[DFT-r2SCAN] an O vacancy near the interface of Hf0.5Zr0.5O2/SiO2 on Si(001), 2.6 Å into the amorphous SiO2 from interface 4, the lower (001) face of Si against SiO2, at a site bonded to 2 Si (remark: one site in one model; shallow levels aren't counted; includes a wider rearrangement of the stack): thermodynamically stable charge state across the entire band gap of Si = 0.00 e
[DFT-HSE06] Si dangling bond (backed by two O and one Si) with added F near the interface of SiO2 on Si(001) (model 2), 0.9 Å deep in a-SiO2, measured from interface 1 (remark: one site in one model; shallow levels aren't counted; a lower structure may be missing): thermodynamically stable charge state across the entire band gap of Si = 0.00 e
[DFT-r2SCAN] regular Hf atom (as a self-trapping site) near the interface of HfO2/SiO2 on Si(001), interface 3 (2nd SiO2/HfO2) + 2.8 Å into a-HfO2, site with 5 bonded O (remark: one site in one model; shallow levels aren't counted): thermodynamically stable charge state across the entire band gap of Si = 0.00 e
[DFT-r2SCAN] B replacing one Si atom near the interface of the Si3N4/Si(001) stack after H addition, 3.8 Å on the silicon side of interface no. 1 (remark: one site in one model; shallow levels aren't counted): thermodynamically stable charge state across the entire band gap of Si = 0.00 e
[DFT-r2SCAN] an O vacancy with added 2 F near the interface of Si4O5N2 on Si(001), 0.6 Å into the amorphous Si4O5N2 from interface 1 (remark: one site in one model; shallow levels aren't counted; its depth differs with its charge): thermodynamically stable charge state across the entire band gap of Si = 0.00 e
[DFT-r2SCAN] interstitial O near the Si(001)/HfO2 interface, 0.7 Å into the Si from interface 1, the upper (001) face of Si against HfO2, bonded to 2 Si at charge 0, bonded to 1 Hf + 2 Si at charge -2 (remark: one site in one model; shallow levels aren't counted): thermodynamically stable charge state across the entire band gap of Si = 0.00 e